Within GGA-PBE, TiRe (Cmmm, #65) is found to have a density of states within about 0.2 eV of the Fermi level of 0.997 states/eV per atom and a mean Fermi velocity of 4.462 10⁵ m/s. Within LDA, a two-dimensional crystal of Ge₂SiP₃ (Cm, #8) (1L) is found to have an electron affinity of 4.07 eV. ordered Sc₀.₇₅In₀.₂₅N (Pmmm, #47) was studied in LDA, where its volume equals 11.2 Å³/atom. The (11-20) surface of In2AlPSb2 (P3m1) (6.5 Å film) was studied in GGA-PBEsol, where its ionization energy equals 5.00 eV.